DFT results

β-Si3N4(0001) with 6.0 NH2 and 6.0 NH per nm², band of the rock of NH2 bonded to Si (2 modes per cell) at the reacting site after the step N-H* + Mo(NtBu)2(NMe2)2 → N-Mo(NtBu)2(NMe2)* + HNMe2, 1.5 nm² cell / rev-vdW-DF2 (remark: not checked against measurements; the product may have lower forms) / IR intensity per cell from the dynamic dipole normal to the surface 0.4 km/mol
hydroxylated (101) face of α-cristobalite SiO₂ with 4.9 OH nm⁻² present as single silanols, band of the O-H stretch of OH bonded to Si (one mode per cell) at the reacting site before the step O-MoOCl3* + H2O → O-MoOCl2(OH)* + HCl (earlier: MoOCl4 binds at O-H and loses Cl as HCl), supercell cross-section 1.6 nm² / rev-vdW-DF2 (remark: not checked against measurements) / IR intensity per cell from the dynamic dipole normal to the surface 9.0 km/mol
bare surface of amorphous InGaZnO₄, band of the symmetric Zn-O stretch of O bonded to Al and three Zn (mixed with the motion of the slab's own bonds; one mode per cell) at the reacting site before the step AlMe2* → AlMe* + Me* (earlier: AlMe3 monomer dissociates at its bond to Me), supercell cross-section 1.2 nm² / DFT-PBEsol (remark: not checked against measurements; one small patch, and a learned potential made the glass; less sure, as it couples to atoms that were held; rough, from few k-points) / absolute IR intensity A per cell (E ∥ surface, both directions summed) 100 km/mol
H/Si(110) (H-capped everywhere but the reacting site), band of the Si-H stretch of SiH bonded to three Si (one mode per cell) beside the reacting site before the step SbH3(g) → SbH2* + H* (at two bonded surface atoms (bare Si and bare Si)), supercell cross-section 1.3 nm² / r2SCAN+rVV10 (remark: not checked against measurements) / IR intensity per cell from the dynamic dipole normal to the surface 7.8 km/mol
clean Ru(0001) surface, band of the skeletal bend at N bonded to two C, Hf and Ru (mixed with the rock of CH3 bonded to N; the higher in wavenumber of 2 such; 2 modes per cell) at the reacting site after the step Hf(NMe2)4 → Hf(NMe2)3* + NMe2*, supercell cross-section 1.0 nm² / DFT-PBEsol (remark: not checked against measurements; the product may have lower forms) / IR intensity per cell from the dynamic dipole normal to the surface 2.9 km/mol
clean Mo(110) surface, band of the rock of CH3 bonded to In and Mo (the higher in wavenumber of 2 such; one mode per cell) at the reacting site after the step InMe3 → InMe2* + Me*, supercell cross-section 1.1 nm² / r2SCAN+rVV10 (remark: not checked against measurements; the product may have lower forms) / IR intensity per cell from the dynamic dipole normal to the surface 0.0 km/mol
clean (100) face of germanium with p(2×2)-ordered buckled dimers, band of the N-C stretch of CH3 bonded to N (mixed with the C-C stretch of CH3 bonded to C; the 3rd highest in wavenumber of 3 such; 3 modes per cell) at the reacting site after the step Hf(NEtMe)4 → Hf(NEtMe)3* + NEtMe*, supercell cross-section 1.3 nm² / DFT-PBEsol (remark: not checked against measurements; another conformer than in r2SCAN+rVV10; the product may have lower forms; rough, from few k-points) / absolute IR intensity A per cell (E ∥ surface, both directions summed) 240 km/mol
hydroxylated m-HfO₂(1̄11) with 2.3 terminal and 2.3 bridging OH groups per nm², band of the rock of CH3 bonded to C (mixed with the rock of CH2 bonded to two C; twist of CH2 bonded to two C; one mode per cell) at the reacting site after the step O-H* + Ru(EtCp)(dmpd) → O-Ru(EtCp)* + Hdmpd (dmpd = 2,4-dimethylpentadienyl), supercell cross-section 1.3 nm² / rev-vdW-DF2 (remark: not checked against measurements; the product may have lower forms) / IR intensity per cell from the dynamic dipole normal to the surface 0.0 km/mol
O/Ir(111) at θ = 1/4 ML, fcc hollow sites, (2×2), band of the C-H stretch of CH bonded to two C, Ir and Pt (mixed with the symmetric C-H stretch of CH3 bonded to Pt; one mode per cell) at the reacting site after the step Pt(MeCp)Me3 → C9H15Pt* + H* (Pt(MeCp)Me3 dissociates at a C-H bond of the ring's methyl), supercell cross-section 1.0 nm² / r2SCAN+rVV10 (remark: not checked against measurements; the product may have lower forms) / IR intensity per cell from the dynamic dipole normal to the surface 3.5 km/mol
bare β-Ga2O3(010), band of the rock of CH3 bonded to N (the 3rd highest in wavenumber of 3 such; 2 modes per cell) at the reacting site after the step SiMe3(NMe2) → SiMe3* + NMe2*, 1.4 nm² cell / r2SCAN+rVV10 (remark: not checked against measurements; the product may have lower forms) / IR intensity per cell from the dynamic dipole normal to the surface 0.1 km/mol